crystal & functional & result \\
\hline
I4/mmm Ba2ZnN2(110) on P3m1 CuScS2(11-20) & r²SCAN+rVV10 & work of separation (WoS) 1.36 J/m^2; shortest distance across the interface 2.02 Å; interface dipole potential -2.04 eV \\
PtCoO$_{2}$(0001) grown on PdTe$_{2}$(0001) & r²SCAN+rVV10 & work of separation (WoS) 3.40 J/m^2; shortest distance across the interface 2.52 Å; work function of PtCoO$_{2}$ minus that of PdTe$_{2}$ 0.79 eV \\
1L h-BN/Ti(10$\bar{1}$0) interface & r²SCAN+rVV10 with HSE06 band edges & n-type SBH 1.778 eV; p-type SBH 3.843 eV \\
Pt(111) deposited on YTaO$_{4}$($\bar{1}$11) & r²SCAN+rVV10 & interfacial separation 2.05 Å \\